Crystal	System	Method	Remark	Result
W (110), bare	reaction MeSO3H → CH3O3S* + H* (by C-H scission; MeSO3H = methanesulfonic acid), lateral cell area: 1.13 nm²	r²SCAN+rVV10	-	atoms-in-molecules (AIM) charge of the reacting C atom at the transition state -0.37 e; atoms-in-molecules (AIM) charge of the reacting H atom at the transition state -0.08 e
low-cristobalite SiO<sub>2</sub>(101) carrying 4.9 single (Q³) SiOH groups per 100 Å²	reaction O-Si(OEt)3* + H → O-Si(OEt)2(OCHMe)* + H2 (hydrogen abstraction by a radical; following O-H* + Si(OEt)4 → O-Si(OEt)3* + EtOH; the grafted Si is bonded to one O of the surface), periodic cell with a 1.63 nm² cross section	r²SCAN+rVV10	charges from the smooth valence density	AIM charge of the reacting C atom in the transition structure 0.43 e
Cu (111), bare	reaction FC6H4NH2 → C6H5FN* + H* (by C-H scission), lateral cell area: 0.88 nm²	r²SCAN+rVV10	-	atoms-in-molecules (AIM) charge of the reacting C atom at the transition state -0.18 e; atoms-in-molecules (AIM) charge of the reacting H atom at the transition state -0.10 e
Ru(0001) precovered with one monolayer of H in threefold fcc hollows	reaction aniline → C6H6N* + H* (by C-H scission), lateral cell area: 1.01 nm²	r²SCAN+rVV10	-	atoms-in-molecules (AIM) charge of the reacting C atom at the transition state -0.19 e; atoms-in-molecules (AIM) charge of the reacting H atom at the transition state -0.02 e
otherwise H-covered 4H-SiC(000-1) with bilayer steps	reaction SiCl3CH3(g) → SiCl2CH3* + Cl* (dissociative adsorption; SiCl2CH3 goes to the C atom and Cl to the Si atom) at an atom of a step's edge and the lower terrace's nearest (bare Si and bare C), 2.62 nm² cell	r²SCAN+rVV10	-	Bader partial charge of the reacting carbon atom at the transition state -2.74 e; Bader partial charge of the reacting chlorine atom at the transition state -0.79 e
Mo (110), bare	reaction Mo(CO)6 → Mo(CO)5* + CO* at a full inhibitor layer of HCOOH (bound by HCOOH → CHO2* + ½ H2; 7.2 per nm²), less one molecule per cell,, lateral cell area: 1.54 nm²	r²SCAN+rVV10	the inhibitors move aside, over an unknown barrier	atoms-in-molecules (AIM) charge of the reacting C atom at the transition state 0.81 e